Computed values

Task: estimate the rev-vdW-DF2//r2SCAN+rVV10 result for the reaction N-AlMe2* + H → N-AlMe(CH2)* + H2 (hydrogen abstraction by a radical; following N-H* + AlMe3 → N-AlMe2* + CH4; the grafted Al is bonded to one N and one NH2 of the surface) on AlN (10-10) facet with one Al–NH2 bond per top Al and one N–H bond per top N (0.93 nm² cell) (remark: not checked against measurements; no other adsorption site was searched).
Answer: E_ads before reaction (negative = bound) -0.07 eV

Q: What does scalar-relativistic r2SCAN give for an isolated system of one neutral yttrium atom and one neutral rhenium atom (lowest electronic state found, relative to the separate atoms) (remark: not checked against measurements)?
A: The interaction energy ΔE_int at 0.8 Å is 604.5 eV, the interaction energy ΔE_int at 0.9 Å is 364.9 eV and the interaction energy ΔE_int at 1 Å is 221.6 eV.

Task: estimate the optB88-vdW//rev-vdW-DF2 result for SiHF on the Si/Ti-terminated (0001) surface of Ti5Si3 (remark: the same calculation in rev-vdW-DF2 missed its lab check; the program warned about an electronic state).
Answer: formation energy relative to HF(g), SiH4(g) and H2(g) -2.55 eV

Task: estimate the r2SCAN+rVV10 result for atomic Cl adsorbed on bare C54-TiSi2(001) (coverage 0.64 per nm²) (remark: not checked against measurements; the clean slab may have lower forms; the thin slab distorts; the surface is metastable, as it has a lower form; a bond of the surface opens).
Answer: adsorption energy (negative if bound) -4.22 eV and adsorption energy E_ads, with ½ E(Cl2) as the adsorbate reference -2.91 eV

Task: estimate the r2SCAN result for a Ga atom (bonded to 4 O; 3.53 Å from the defect) at interstitial H (charge +1; as a hydroxyl; nearest metals Ga at 2.5 Å, In at 2.8 Å, In at 2.9 Å, In at 3.0 Å and In at 3.0 Å) in low-density a-InGaZnO4 (ρ = 4.75 g/cm³) (remark: such values missed their lab check; a learned potential made the glass; includes a lasting rearrangement of the glass).
Answer: ⁷¹Ga quadrupole coupling C_Q (eQV_zz/h) 25.4 MHz and η (EFG) 0.61

Task: estimate the ωB97M-V//ωB97X-D3(BJ) result for the fragmentation pathway [(CF3)2CO]⁺ → CF3C(O)CF2 + [F]⁺ (gas phase) (parent molecule: hexafluoroacetone) (remark: not checked against measurements).
Answer: dissociation energy at 0 K 10.93 eV

Q: What does CCSD(T)//ωB97X-D3(BJ) give for the gas-phase dissociative electron attachment e⁻ + MnO2F → MnOF + O⁻ (remark: not checked against measurements; some of this molecule's thresholds have a large triples correction; a ground state's spin is unsure; spin-contaminated)?
A: The thermochemical onset at 0 K is 2.78 eV.

Q: What does LC-ωPBE-D3(BJ)/SMD//B3LYP-D4 with no outer waters give for [TiF(OH)(H2O)4]²⁺(aq) + HF(aq) ⇌ [TiF2(H2O)4]²⁺(aq) + H2O (remark: not checked against measurements, and ωB97M-V/SMD's mean absolute error on binding constants is 8.1 log units)?
A: The base-10 logarithm of the equilibrium constant at 25 °C is 2.2.